Simulation summary

Within rev-vdW-DF2, the reaction Ti(CH3)2Cp2(g) + 2 SiHCl3(g) + 6 H2(g) → TiSi2(s) + 6 C2H4(g) + 6 HCl(g) (remark: this method missed its lab check, putting depositions too far uphill) is found to have an electronic reaction energy of 5.43 eV, a reaction free energy with each gas at 1 bar (200 °C) of 3.08 eV, a reaction free energy with each gas at 1 bar (300 °C) of 2.50 eV and a reaction free energy with each gas at 1 bar (400 °C) of 1.95 eV.
the reaction Ni(CH2CHCH2)(Cp)* → Ni(CH2CCH2)(Cp)* + H* on Ni-terminated δ-Ni2Si(100) (axes b < a < c) precovered with 2.9 N(CH3)2 per nm² (1.05 nm² cell) was studied in rev-vdW-DF2 (remark: this method missed its lab check on clean surfaces' barriers; the layer rearranges into a higher form than its reference, and a lower one may exist), where its energy of the transition state relative to the gas-phase reactant equals -0.23 eV.
A surface Zr atom (bonded to 6 O and H, and to C of the adsorbate; 1.3 Å below the adsorbate-free surface's top heavy atom) beside intact adsorbed ZnEt2 on hydroxylated monoclinic ZrO2(-111), with 4.5 bridging OH per nm² (coverage 0.75 per nm²) was studied in r2SCAN ΔSCF on r2SCAN+rVV10 geometries (remark: its lab check passed, but had no case like this; its calibration, in a metal, may not carry over; a bond of the surface opens; less sure for a transition metal in a compound), where its core-level Zr 3d5/2 binding energy (from the vacuum level of the adsorbate-free surface, calibrated to one measured line) equals 186.28 eV.
the acid hydrolysis of the P-O bond in PH(O)(OCH₂CH₃)-OCH₂CH₃ by aqueous H₃O⁺ (3 further explicit waters, etchant at 1 mol/L, associative path) was studied in LC-ωPBE-D3(BJ)/SMD//B3LYP-D4 (remark: this method missed its lab check; probably too high, as the hydronium must stay beside the bond), where its log10 of the Eyring rate per bond in s⁻¹ (25 °C, 1 mol/L of etchant) equals -8.4.
Within detailed balance with unit sticking on optB88-vdW//rev-vdW-DF2, Ir(C2H4)2Cp adsorbed on Si-terminated IrSi(011) (axes b < a < c) (remark: the same calculation in rev-vdW-DF2 missed its lab check on binding energies) is found to have a log10 of the desorption rate constant in s⁻¹ (200 °C) of 2.4, a log10 of the desorption rate constant in s⁻¹ (300 °C) of 5.5 and a log10 of the desorption rate constant in s⁻¹ (400 °C) of 7.5.
Within rev-vdW-DF2, the band of the symmetric C-H stretch of CH3 bonded to Pt (2 modes per cell) at the reacting site after the step Pt(MeCp)Me3 → Pt(MeCp)Me2* + Me* on pristine Ir(111) slab (1.0 nm² cell) (remark: such values missed their lab check in r2SCAN+rVV10; other bonds also changed, which the equation doesn't show; the product may have lower forms) is found to have a harmonic wavenumber (intensity-weighted mean) of 2920 cm-1.
Within ωB97X-D3(BJ), the pre-reaction complex of the gas-phase ligand exchange MoOCl₃ + Al(C₂H₅)₃ → MoO(C₂H₅)Cl₂ + Al(C₂H₅)₂Cl (doublet) is found to have an entropy at 298 K and 1 bar relative to the separated reactants of -192.3 J/(mol K), a Mo-H distance (additional bond between the two reactants) of 2.19 Å, a Mo-H Mayer bond order (additional bond between the two reactants) of 0.12, a O-Al distance (additional bond between the two reactants) of 2.11 Å, a O-Al Mayer bond order (additional bond between the two reactants) of 0.28 and a total Hirshfeld charge on the first reactant's atoms of 0.13 e.
interstitial H in amorphous In-Zn oxide (In:Zn = 1:2) (mean over samples) was studied in r2SCAN + transition-state theory (remark: a learned potential made the glass; the activation energy is too high, to judge by measurements), where its log10 of the defect's diffusivity in cm²/s (charge +1, at 100 °C) equals -16.8, its log10 of the defect's diffusivity in cm²/s (charge +1, at 200 °C) equals -13.5, its log10 of the defect's diffusivity in cm²/s (charge +1, at 300 °C) equals -11.4 and its log10 of the defect's diffusivity in cm²/s (charge +1, at 400 °C) equals -9.9.
an isolated slab with 6 metal-atom layers built from bulk P21/c ZrO₂ in the (001) orientation (2×1 cell, bare, doped with 1 La for Zr and 1 interstitial H per 54 Å² cell, dopants in the second cation layer) was studied in one-shot HSE06 on r2SCAN+rVV10 orbitals and geometries (remark: not checked against measurements; the k-mesh can miss a band edge), where its ionisation energy (face near the dopants) equals 8.56 eV, its ionisation energy (far face) equals 8.87 eV, its electron affinity (face near the dopants) equals 3.07 eV, its electron affinity (far face) equals 3.38 eV and its computed band gap (counting any surface states) equals 5.49 eV.
the Langmuir–Hinshelwood step acac(a) + H₂O₂(a) → Hacac(a) + OOH(a) over Ni(111) (Hacac: acetylacetone (enol), acac: acetylacetonate) was studied in harmonic transition-state theory on optB88-vdW//rev-vdW-DF2 (remark: the same calculation in rev-vdW-DF2 missed its lab check on barriers; only an estimate, as no saddle converged; a reactant or product has no intact minimum), where its log10 of the forward rate constant in s⁻¹ (200 °C, per site at unit coverages) equals 8.5, its log10 of the forward rate constant in s⁻¹ (300 °C, per site at unit coverages) equals 9.0 and its log10 of the forward rate constant in s⁻¹ (400 °C, per site at unit coverages) equals 9.3.
Within r²SCAN, a Si dangling bond (backed by three Si, a centre of the Pb family) with N in place of the Si near the interface of Si(001)/Si₂N₂O interface (0.9 Å into the Si from interface 1) (remark: one site in one model; not checked against measurements) is found to have a passivation reaction energy (negative if exothermic) exchanging atoms with N2 molecules and Si (Fermi level at mid-gap of Si) of 0.43 eV.
A C atom (in a molecule with no bond to the surface; bonded to 3 H and O; one of 3 alike) of intact adsorbed SiPh(OMe)3 on NH₂/NH-terminated β-Si₃N₄(0001) with 6.0 NH₂ nm⁻² and 6.0 NH nm⁻² (coverage 0.67 per nm²) was studied in r2SCAN ΔSCF on r2SCAN+rVV10 geometries (remark: its lab check passed, but had no case like this), where its core-level C 1s binding energy (from the vacuum level of the adsorbate-free surface, calibrated to one measured line) equals 291.28 eV.
Within RPBE + transition-state theory with a kT/h prefactor, a Ge dangling bond back-bonded to three O atoms near the GeO₂/Ge(001) interface (3.7 Å into the amorphous GeO2 from interface 2, total charge 0, reaction: Ge• + HF → Ge-F + H) (remark: one path at one site in one model; not checked against measurements) is found to have a log10 of the zero-point-corrected forward rate per second (at 125 °C) of -8.6, a log10 of the zero-point-corrected forward rate per second (at 400 °C) of 0.4, a log10 of the zero-point-corrected reverse rate per second (at 125 °C) of 6.7 and a log10 of the zero-point-corrected reverse rate per second (at 400 °C) of 9.5.
Si impurity at the coincidence-matched Ir(111)/Ta(110) (bcc) heterointerface (one solute atom per 0.77 nm², matched at 6:5 surface cells, rotated by 19.5°, Ta strained by 0.8% and -1.3%) was studied in PBEsol (remark: the same calculation in r2SCAN missed its lab check; an idealized interface, with no sites tried inside the Ta; the conductor would break within itself first), where its Rice-Wang change in the work of separation per solute atom (negative if embrittling) (solute on the Ta fracture surface) equals 0.08 eV.
Interstitial N diffusion in ZrSiO₄ (I4₁/amd, No. 141) (path: the lowest for long-range travel, charge +3) was studied in r²SCAN (remark: not checked against measurements), where its migration barrier at a hydrostatic volume change of -1.5% equals 2.527 eV, its migration barrier at a hydrostatic volume change of +1.5% equals 2.442 eV, its migration barrier at -2% biaxial strain in the (001) plane equals 2.450 eV, its migration barrier at +2% biaxial strain in the (001) plane equals 2.526 eV, its migration barrier at -1% strain under uniaxial stress along [100] in the most favourable orientation equals 2.440 eV and its migration barrier at +1% strain under uniaxial stress along [100] in the most favourable orientation equals 2.456 eV.
Within HSE06 ΔSCF on r2SCAN geometries, an O dopant on an As site paired with a Ga-on-As antisite in zinc-blende GaAs (F-43m, No. 216) (charge -1, atom: O with 3 Ga at 2.01 to 2.03 Å, part of the defect) (remark: such values missed their lab check; one k-point can split like atoms by about 0.3 eV) is found to have a core-level O 1s binding-energy shift (relative to O on As's site at charge +1) of -0.41 eV.
Within r2SCAN+rVV10//rev-vdW-DF2, SiH₄ on Si-terminated TaSi₂(10-12) with 11.8 preadsorbed Si atoms per nm² (1.53 nm² cell) (remark: the same calculation in rev-vdW-DF2 missed its lab check on clean surfaces; an adsorbed state may be short-lived; the clean surface was searched harder than the layer; it binds differently on the clean surface) is found to have a change in adsorption energy from the clean surface (positive if weaker) of 0.59 eV.
An O atom (bonded to 2 Ga and 2 Zn; to 2 Ga and 1 Zn without the defect; 2.42 Å from the defect) at interstitial H (charge -1; as H on metal; nearest metals Ga at 1.7 Å, Zn at 1.7 Å, Ga at 2.4 Å, In at 2.9 Å and In at 2.9 Å) in amorphous In-Ga-Zn-O (In:Ga:Zn = 3:2:1) was studied in HSE06 on r2SCAN geometries (remark: such values missed their lab check; a learned potential made the glass; usually not the lowest form at this charge; the sign means little, as η is near 1), where its quadrupole coupling C_Q of ¹⁷O equals 4.01 MHz.
Within PBEsol on HSE06 geometries, a Ga-on-P antisite in zinc-blende GaP (charge +1, spin 3/2, about Td symmetry, nucleus: Ga with 3 P at 2.34 Å and 1 Ga at 2.54 Å, 2.54 Å from the atom with the most spin, mean of 4 alike) (remark: the ground state is unsure) is found to have a net spin on the atom (in its Voronoi cell) of 0.196 electrons.
One H2O molecule in As₂Se₃ glass (at one cell's bottleneck, centred 1.99 Å from the nearest atom of the undisturbed glass, closest contact H to Se 2.32 Å) was studied in r2SCAN on r2SCAN+rVV10 geometries (remark: not checked against measurements; a learned potential made the glass; one of the path's saddles is unconfirmed, so the barrier may be too low; a lower path may be missing), where its barrier to permeation (highest point of the easiest path through the glass, relative to the free gas) equals 0.51 eV and its barrier to diffusion (highest point of the easiest path through the glass, relative to the lowest site) equals 0.83 eV.
nitrogen on the oxygen site near the interface of a-HfO₂ on a-SiO₂ (1.3 Å into the amorphous HfO2 from interface 1, at a site bonded to 3 Hf) was studied in TASK (remark: one site in one model; a nearby site is lower; a lower state of another sort isn't counted; includes a wider rearrangement of the stack; not converged with the cell's size; an unsure charge correction; the same calculation in HSE06 missed its lab check), where its effective correlation energy U (charge +4) equals -0.91 eV and its effective correlation energy U (charge +3) equals 0.29 eV.
A Nb dopant on a Hf site paired with a C dopant on an O site in monoclinic HfO₂ (charge +2, spin 1/2, on the O site with 3 Hf at a mean 2.08 Å, about C1 symmetry, nucleus: Hf with 7 O at 2.04 to 2.29 Å, 3.06 Å from the atom with the most spin) was studied in HSE06 (remark: hardly checked against measurements for such a metal; the isotropic part lacks core polarization), where its principal ¹⁷⁷Hf hyperfine value (smallest in size) equals 14.6 MHz, its principal ¹⁷⁷Hf hyperfine value (middle in size) equals 15.0 MHz and its principal ¹⁷⁷Hf hyperfine value (largest in size) equals 18.1 MHz.
Within HSE06 on r2SCAN geometries, a Ga atom (bonded to 5 O; 3.72 Å from the defect) at an O vacancy holding one H (charge -1; as H on metal; the missing O was bonded to 2 Ga and 1 Zn; nearest metals Ga at 1.4 Å, Ga at 2.1 Å, Zn at 2.6 Å, Ga at 2.9 Å and Ga at 3.1 Å) in amorphous In-Ga-Zn-O (In:Ga:Zn = 1:2:1) (remark: such values missed their lab check; a learned potential made the glass; it may ionize in a larger cell; metals trap two of the electrons, and in HSE06 such forms are almost never as stable as charge +1; the sign means little, as η is near 1) is found to have a quadrupole coupling C_Q of ⁷¹Ga of -8.6 MHz.
Within r2SCAN + T-matrix and Boltzmann transport, a Pb dopant on a Ga site in monoclinic Ga₂O₃ (octahedral Ga site, charge +1, no free-carrier scattering, averaged over directions) (remark: this method missed its lab check on dopants that give free carriers; the defect's scattering is probably a little low) is found to have a lattice thermal conductivity at 300 K (1e17 defects/cm³) of 18.7 W/(m K), a lattice thermal conductivity at 300 K (1e18 defects/cm³) of 18.6 W/(m K), a lattice thermal conductivity at 300 K (1e19 defects/cm³) of 17.8 W/(m K), a lattice thermal conductivity at 300 K (1e20 defects/cm³) of 14.0 W/(m K) and a lattice thermal conductivity at 300 K (1e21 defects/cm³) of 7.50 W/(m K).